Calculated properties

Compound	Case	Method	Remark	Result
clean copper (100) surface	ordered monolayer of the phosphonic acid C18H39O3P (R-PO(OH)2 → RPO3* + H2, R = octadecyl), 2-molecule cell, 4.51 molecules/nm²	r2SCAN+rVV10 on rev-vdW-DF2 geometries	not checked against measurements	monolayer formation energy per molecule from the uncoated substrate and the vapor (negative values favorable) -2.85 eV; work function of the bare surface 4.65 eV
clean tungsten (110) surface	ordered monolayer of the phosphonic acid C11H25O4P (R-PO(OH)2 → RPO3H* + ½ H2, R = 11-hydroxyundecyl), 1-molecule cell, 4.72 molecules/nm²	rev-vdW-DF2	not checked against measurements	monolayer formation energy per molecule from the uncoated substrate and the vapor (negative values favorable) -3.78 eV; grafting energy per unit area from the vapour onto the ungrafted surface (negative = favourable) -17.8 eV/nm²; work function of the bare surface 5.07 eV
pristine (100) face of TiN	ordered monolayer of the amine C6H7N (R-NH2 → RNH2*, R = phenyl), 1-molecule cell, 3.74 molecules/nm²	rev-vdW-DF2	not checked against measurements	monolayer formation energy per molecule from the uncoated substrate and the vapor (negative values favorable) -1.11 eV; grafting energy per unit area from the vapour onto the ungrafted surface (negative = favourable) -4.1 eV/nm²; work function of the bare surface 3.20 eV
bare α-Al2O3(0001)	ordered monolayer of the thiol C11H25NS (R-SH → RS* + H*, R = 11-aminoundecyl, H* on a surface anion), 2.56 molecules per nm², 1 per cell	BEEF-vdW on rev-vdW-DF2 geometries	not checked against measurements	monolayer formation energy per molecule from the uncoated substrate and the vapor (negative values favorable) -1.98 eV
clean cobalt (0001) surface	ordered monolayer of the phosphonic acid C11H25O4P (R-PO(OH)2 → RPO3H* + ½ H2, R = 11-hydroxyundecyl), 1-molecule cell, 4.76 molecules/nm²	BEEF-vdW on rev-vdW-DF2 geometries	not checked against measurements	monolayer formation energy per molecule from the uncoated substrate and the vapor (negative values favorable) -2.03 eV; work function of the bare surface 5.14 eV
clean ruthenium (0001) surface	ordered monolayer of the phosphonic acid C8H19O3P (R-PO(OH)2 → RPO3H* + ½ H2, R = octyl), 1-molecule cell, 3.97 molecules/nm²	rev-vdW-DF2	not checked against measurements	monolayer formation energy per molecule from the uncoated substrate and the vapor (negative values favorable) -2.63 eV; grafting energy per unit area from the vapour onto the ungrafted surface (negative = favourable) -10.4 eV/nm²; work function of the bare surface 5.34 eV
adsorbate-free monoclinic WO3(001) surface	ordered monolayer of the thiol C10H5F17S (R-SH → RS* + H*, R = 1H,1H,2H,2H-perfluorodecyl, H* on a surface anion), 2-molecule cell, 3.69 molecules/nm²	r2SCAN+rVV10 on rev-vdW-DF2 geometries	not checked against measurements; protons moved, so the layer isn't quite the equation's product	monolayer formation energy per molecule from the uncoated substrate and the vapor (negative values favorable) -1.82 eV
H-passivated Si(111) surface with one H per top-layer Si	ordered monolayer of the alkyne C10H18 (Si-H* + R-C≡CH → Si-CH=CHR*, R = octyl), 2-molecule cell, 5.21 molecules/nm²	rev-vdW-DF2	not checked against measurements	monolayer formation energy per molecule from the uncoated substrate and the vapor (negative values favorable) -2.25 eV; grafting energy per unit area from the vapour onto the ungrafted surface (negative = favourable) -11.7 eV/nm²
α-quartz SiO2(0001) with a surface concentration of geminal silanols of 9.7 × 10¹⁴ cm⁻²	ordered monolayer of the silanetriol C4H12O3Si (O-H* + R-Si(OH)3 → O-Si(OH)2R* + H2O, R = butyl), 1-molecule cell, 4.87 molecules/nm²	optB88-vdW on rev-vdW-DF2 geometries	not checked against measurements; the silanes aren't cross-linked; includes a rearrangement of the surface	monolayer formation energy per molecule from the uncoated substrate and the vapor (negative values favorable) -0.97 eV
bare monoclinic HfO2(-111)	ordered monolayer of the carboxylic acid C12H24O2 (R-COOH → RCOO* + H*, R = undecyl, H* on a surface anion), 4.58 molecules per nm², 2 per cell	optB88-vdW on rev-vdW-DF2 geometries	not checked against measurements	monolayer formation energy per molecule from the uncoated substrate and the vapor (negative values favorable) -3.35 eV
clean molybdenum (110) surface	ordered monolayer of the carboxylic acid C11H5F17O2 (R-COOH → RCOO* + ½ H2, R = 1H,1H,2H,2H-perfluorodecyl), 1-molecule cell, 2.38 molecules/nm²	optB88-vdW on rev-vdW-DF2 geometries	not checked against measurements; a carboxylate has bent over, and binds through its carbon too	monolayer formation energy per molecule from the uncoated substrate and the vapor (negative values favorable) -3.47 eV
bare Au(111)	ordered monolayer of the thiol C8H18S (R-SH → RS* + ½ H2, R = octyl), 5.49 molecules per nm², 2 per cell	rev-vdW-DF2	not checked against measurements; without the metal adatoms that real thiolates bind; without the herringbone reconstruction	monolayer formation energy per molecule from the uncoated substrate and the vapor (negative values favorable) -1.02 eV; grafting energy per unit area from the vapour onto the ungrafted surface (negative = favourable) -5.6 eV/nm²
pristine (111) face of Cu2O	ordered monolayer of the carboxylic acid C12H24O3 (R-COOH → RCOO* + H*, R = 11-hydroxyundecyl, H* on a surface anion), 3-molecule cell, 4.84 molecules/nm²	BEEF-vdW on rev-vdW-DF2 geometries	not checked against measurements; a non-stoichiometric surface may be more stable; not every molecule is bonded to the surface; protons moved, so the layer isn't quite the equation's product; includes a rearrangement of the surface	monolayer formation energy per molecule from the uncoated substrate and the vapor (negative values favorable) -1.82 eV
clean anatase TiO2(101) surface	ordered monolayer of the carboxylic acid C3H6O2 (R-COOH → RCOO* + H*, R = ethyl, H* on a surface anion), 1-molecule cell, 2.58 molecules/nm²	rev-vdW-DF2	not checked against measurements	monolayer formation energy per molecule from the uncoated substrate and the vapor (negative values favorable) -1.38 eV; grafting energy per unit area from the vapour onto the ungrafted surface (negative = favourable) -3.6 eV/nm²